Crystal  Space group  System  Functional  Formation energy [eV atom⁻¹]  measured
α-silver orthovanadate  -  -  HSEsol  -1.15  -
gamma-molybdenum monocarbide  P$\bar{6}$m2  -  DFT (r2SCAN)  -0.16  formation enthalpy -8.4 kJ/mol, or -0.0435 eV/atom (simple hexagonal, 298 K)
half-Heusler MgAuSn  -  -  DFT (r2SCAN)  -0.47  -
ordered Hf$_{0.5}$Zr$_{0.5}$Tc  Fm$\bar{3}$m  -  r2SCAN+rVV10  -0.45  -
Fe$_3$Al$_2$Si$_3$  P$\bar{1}$  -  DFT (r2SCAN)  -0.29  -
Nb$_2$PtTe$_6$  C2/m  -  optB86b-vdW  -0.39  -
Zr3PtC  Pnma  -  DFT (r2SCAN)  -0.94  -
KCuSe  P6$_3$/mmc  -  HSEsol  -0.84  -
CrTiTe5  P21/m  -  r2SCAN+rVV10  -0.51  -
NaLiS  P4/nmm  no spin  DFT (r2SCAN)  -1.40  -
Zr6MnZn5  Immm  -  DFT (r2SCAN)  -0.25  -
Ca16GaAl23O52  I-4  -  DFT (r2SCAN)  -3.25  -
Ag2CuSbS4  Pmn21  -  hybrid DFT (HSE06)  -0.23  -
PbLaO2Cl  I4mm  -  r2SCAN+rVV10  -2.62  -
Hf$_{15}$Ti$_{16}$MnAl$_{16}$  P$\bar{3}$m1  no spin  DFT (r2SCAN)  -0.31  -
Ti$_{15}$OsSi$_{16}$  Cm  -  DFT (r2SCAN)  -0.73  -